Computed values

We ran RPBE on Cd diffusion along the Σ9 (221)[1-10] symmetric tilt grain boundary in fcc Cu (remark: the same calculation in r2SCAN missed its lab check) and found that its activation energy for diffusion along [1-10] (including any defect formation energy) is 0.70 eV and its activation energy for diffusion along [11-4] (including any defect formation energy) is 1.13 eV.